The (001) surface plane of beta-NbON (top layer N, then O, from the bulk band edges) was studied in r2SCAN meta-GGA, where its EA equals 5.14 eV.
The (001) surface plane of HfVO4 [C2/m, no. 12] (top layer O, then O and HfV, from the bulk band edges) was studied in HSE06 hybrid DFT, where its EA equals 3.99 eV.